DFT results

According to r²SCAN ΔSCF on r²SCAN+rVV10 geometries, an O atom (bonded to C, and to Ti of the surface) of intact adsorbed CF3COOH on clean anatase TiO2(101) (adsorption density 0.86 nm⁻²) (remark: its lab check passed, but had no case like this) has an O 1s BE (vs. E_vac of the adsorbate-free surface, one-point calibration to experiment) of 538.26 eV, a binding energy offset of the oxygen 1s photoemission peak from the substrate's own peak of 2.67 eV, an initial-state component of the O 1s binding energy shift with respect to the substrate line of 0.86 eV and a relaxation contribution to the O 1s chemical shift with respect to the substrate peak of 1.81 eV.

At the BEEF-vdW + harmonic transition-state theory on rescaled rev-vdW-DF2 geometries and vibrations level, oxygen outdiffusion at the ruthenium (10-11) surface (initial state: most stable site 2.15–4.3 Å deep, final state: most stable subsurface site down to 2.15 Å, moving atom: the most weakly adsorbed of 7 O per cell (10.6 nm⁻²), others remain adsorbed) (remark: not checked against measurements) shows a log₁₀ k (T = 200 °C, k in s⁻¹) of -1.1, a log₁₀ k (T = 300 °C, k in s⁻¹) of 1.4 and a log₁₀ k (T = 400 °C, k in s⁻¹) of 3.1.

At the HISS level, a dangling bond on a Ge atom back-bonded to three Ge atoms, with Cl added, near the interface between SiO2 and Ge(001) (d_int = 1.0 Å (in Ge, from interface #2)) (remark: one site in one model; the site was built around H, so may be tight; a lower structure may be missing; not checked against measurements) shows a dissociation energy for release of a free Cl atom, defect charge q = 0 in both initial and final states of 3.15 eV, a Cl binding energy with respect to the isolated atom, Fermi energy at the valence-band edge of Ge (positive if binding is favourable) of 3.15 eV, a dissociation energy to release a free Cl atom with the Fermi level at midgap of Ge (positive if bound) of 2.89 eV and a Cl binding energy with respect to the isolated atom, Fermi energy at the conduction-band edge of Ge (positive if binding is favourable) of 2.42 eV.

According to DFT-r2SCAN, a F–Zr defect pair (F_O–Zr_Hf) in monoclinic HfO2 (P2_1/c, #14) (charge state +1, at the O site coordinated by 3 Hf at 2.04–2.14 Å) has a partial charge q from Bader analysis of one O atom 3.1 Å away from the defect center, the lower in signed value of 2 types there of -1.35 e, a Bader charge on a single O atom at 3.1 Å from the defect centre, the higher of 2 distinct values there of -1.29 e, an average Bader charge of 2 O atoms 3.2 Å from the defect center of -1.35 e, a net Bader charge of one oxygen atom located 3.6 Å from the centre of the defect of -1.29 e, an average Bader charge of 2 O atoms 3.7 Å from the defect center of -1.33 e and a net Bader charge of one oxygen atom located 3.9 Å from the centre of the defect of -1.35 e.